First-principles data

BaPbHf2O6 [Amm2], neutral interstitial barium, 30-atom cell, chemical potentials of the pure elements / PBEsol (remark: doubtful: two programs disagree under PBEsol) / formation energy 1.78 eV
ordered GaAs0.375Sb0.625 [Amm2], neutral vacancy on the gallium sublattice (site 2 of 6), 32-atom cell, chemical potentials of the pure elements / PBEsol / formation energy 2.15 eV